{"compound": "AgGd₂", "space_group": "I4/mmm", "method": "r2SCAN", "number of interstitial electrons per formula unit": 0.04}
{"compound": "CaPd3Au", "space_group": "Imma", "method": "r2SCAN", "magnitude of CQ(Au) [MHz]": 366, "maximum gold nuclear quadrupole resonance (NQR) frequency [MHz]": 185}
{"compound": "Pu₂MnCs₂Se₆", "space_group": "C2/m", "method": "r²SCAN+rVV10", "Cs 5p electron count per atom (filled states)": 6.0, "band center ε_5p − E_VBM of occupied Cs states [eV]": -8.76, "Mn 3d electron count per atom (filled states)": 5.3, "band center ε_3d − E_VBM of occupied Mn states [eV]": -3.00, "Pu 6d electron count per atom (filled states)": 2.3, "Pu 5f electron count per atom (filled states)": 5.1}
{"compound": "Al₂PtBa₂", "space_group": "R3̄m", "method": "r2SCAN", "density of states at the Fermi energy including spin-orbit interaction [per eV per atom]": 0.61}
{"compound": "CuPt₆Co", "space_group": "Fm3̄m", "method": "r2SCAN", "average Co Bader charge [e]": 0.78, "average Pt Bader charge [e]": -0.22, "average Cu Bader charge [e]": 0.51}
{"compound": "PtCoFe₂", "space_group": "P4/mmm", "method": "r²SCAN with spin–orbit coupling", "orbital moment per Fe atom (M ∥ c) [μB]": 0.065, "orbital moment per Co atom (M ∥ c) [μB]": 0.065, "Fe orbital magnetic moment (spin quantization axis along a) [μB]": 0.042, "Co orbital magnetic moment (spin quantization axis along a) [μB]": 0.059}
{"compound": "Ru₄VTa₃", "space_group": "Pmmm", "method": "r²SCAN with spin–orbit coupling", "magnetic anisotropy constant K [MJ/m³]": 0.055, "magnetic anisotropy energy (MAE) [meV per magnetic atom]": 0.042}
{"compound": "IrRhSr₂Ge₂", "space_group": "Ibam", "system": "193Ir nuclear gamma resonance (NGR) spectrum", "method": "r²SCAN+rVV10", "quadrupolar splitting for Ir [mm/s]": 0.94, "electric field gradient (EFG) Vzz at iridium nuclei [×10²¹ V/m²]": 5.80, "EFG asymmetry parameter η at the Ir site": 0.54}